Computed values

Crystal, Space group, Case, Method, Remark, Result
hexagonal Sn2Mn6LaGe4(10-10) surface, "P6/mmm, #191", slab: large, r2SCAN, -, nitrogen adsorption energy calculated with the r²SCAN functional -0.99 eV; oxygen adsorption energy calculated with the r²SCAN functional -1.30 eV; r2SCAN adsorption energy of N relative to that of O 0.31 eV
TiGaGe, Cmcm, -, r2SCAN, −0.92 eV on another face, nitrogen adsorption energy calculated with the r²SCAN functional -0.20 eV
orthorhombic Zn3Y2Ge(011) surface, "Pmc21, #26", -, r2SCAN, -, nitrogen adsorption energy calculated with the r²SCAN functional -1.58 eV
SmCu2Ge2, I4/mmm, (103) surface, r2SCAN, -, nitrogen adsorption energy calculated with the r²SCAN functional 0.14 eV